First-principles data

Task: estimate the PBEsol result for cubic GeSn7 (P-43m) (-0.8% axial strain in the [110] direction).
Answer: volume 33.0 Å³ per atom